TaSn2PtS8 [P2/m], -1% biaxial strain in the (001) plane / SCAN+rVV10 (remark: doubtful: the average over energy may be far from the value at the Fermi level itself, and can even change the other way) / electronic DOS in a window of about ±0.4 eV centered on the Fermi energy: 0.237 states/eV per atom
CoCu [P-3m1] / GGA-PBEsol / electronic DOS in a window of about ±0.4 eV centered on the Fermi energy: 1.001 states/eV per atom / spin polarization around the Fermi energy: -66.02 % / c11: 332.1 GPa / c12: 135.9 GPa / c13: 95.40 GPa / c33: 412.4 GPa
ordered Zr0.5Ti0.5N [C2, no. 5] / LDA / electronic DOS in a window of about ±0.4 eV centered on the Fermi energy: 0.408 states/eV per atom
MgCu2GeTe4 [Pmm2, no. 25] / PBEsol+D3(BJ) / electronic DOS in a window of about ±0.4 eV centered on the Fermi energy: 0.270 states/eV per atom
TaCoS5 [Cmcm] / r2SCAN+rVV10 / electronic DOS in a window of about ±0.4 eV centered on the Fermi energy: 0.635 states/eV per atom
ZrTiTe6 [P-1] / BEEF-vdW / electronic DOS in a window of about ±0.4 eV centered on the Fermi energy: 0.350 states/eV per atom
Pt2PdSe6 [P-31c, no. 163] / LDA / electronic DOS in a window of about ±0.4 eV centered on the Fermi energy: 0.350 states/eV per atom
Mg2Ru3O8 [C2/m, no. 12] / LDA / electronic DOS in a window of about ±0.4 eV centered on the Fermi energy: 0.765 states/eV per atom / spin polarization around the Fermi energy: -4.10 % / maximum local spin moment: 0.220 μB
ordered Nb3Mo0.25W0.75 [I4/mmm, no. 139], biaxial ε∥ = +1%, (001) plane / GGA-PBEsol / electronic DOS in a window of about ±0.4 eV centered on the Fermi energy: 1.093 states/eV per atom / strain energy per atom: 2.611 meV atom⁻¹ / direction-averaged in-plane stress σip (positive for tension): 2.719 GPa
HfZr2Zn3 [I4/mmm, no. 139], I4/mmm-ordered, unlike-pair fraction 67% / r²SCAN / electronic DOS in a window of about ±0.4 eV centered on the Fermi energy: 0.407 states/eV per atom / ΔE relative to the P4/mmm configuration: 1.349 meV atom⁻¹
Li5MnPt6 [Immm, no. 71], AFM, alternating (110) planes / HSE06 / electronic DOS in a window of about ±0.4 eV centered on the Fermi energy: 0.239 states/eV per atom / maximum local spin moment: 4.195 μB
cubic PuAl3, biaxial ε∥ = +1.5%, (001) plane / vdW-DF-cx+SOC / electronic DOS in a window of about ±0.4 eV centered on the Fermi energy: 1.116 states/eV per atom / maximum local spin moment: 4.653 μB / maximum absolute local orbital moment: 1.952 μB
AuIn2 [Pnma, no. 62], biaxial ε∥ = -3%, (001) plane / LDA / electronic DOS in a window of about ±0.4 eV centered on the Fermi energy: 0.369 states/eV per atom
Pt3NiTe8 [R-3m] / LDA / electronic DOS in a window of about ±0.4 eV centered on the Fermi energy: 0.430 states/eV per atom
In3AuAl2Sb6 [Pmm2, no. 25], constrained to the In3GaAl2Sb6 lattice / TASK / electronic DOS in a window of about ±0.4 eV centered on the Fermi energy: 0.329 states/eV per atom
TaMo4Se10 [P1, no. 1], under 1.5 GPa / LDA / electronic DOS in a window of about ±0.4 eV centered on the Fermi energy: 0.334 states/eV per atom
InCo5S8 [C2/m, no. 12] / r²SCAN / electronic DOS in a window of about ±0.4 eV centered on the Fermi energy: 0.358 states/eV per atom
ScRhGa [Pnma, no. 62], constrained to the ScRhSi lattice / HSE06 / electronic DOS in a window of about ±0.4 eV centered on the Fermi energy: 0.484 states/eV per atom
BiSb3S6 [C2/c] / r²SCAN (remark: doubtful: the cells may differ in a second way, such as a distortion that only some of them made, so their differences needn't come from the stated change) / electronic DOS in a window of about ±0.4 eV centered on the Fermi energy: 0.306 states/eV per atom
Ca2CrP3 [P-1] / r2SCAN+rVV10 / electronic DOS in a window of about ±0.4 eV centered on the Fermi energy: 0.385 states/eV per atom
Zr3TaGa2C2 [P-3m1, no. 164] / GGA-PBEsol / electronic DOS in a window of about ±0.4 eV centered on the Fermi energy: 0.351 states/eV per atom
ordered Al0.5In0.5 [Fdd2, no. 43] / GAM / electronic DOS in a window of about ±0.4 eV centered on the Fermi energy: 0.449 states/eV per atom / ΔE relative to the Pmma configuration: -0.421 meV atom⁻¹
Cd7SSe4Te2 [R-3m] / r²SCAN / electronic DOS in a window of about ±0.4 eV centered on the Fermi energy: 0.169 states/eV per atom
Ba4Cu2Au [P-1, no. 2], C2/m ordering / r²SCAN / electronic DOS in a window of about ±0.4 eV centered on the Fermi energy: 0.769 states/eV per atom